Simulation summary

r2SCAN+rVV10 run on Ta3S2(010)/Mg2NF(101) junction finished: smallest cross-interface atomic separation = 2.61 Å, interface dipole = 1.20 eV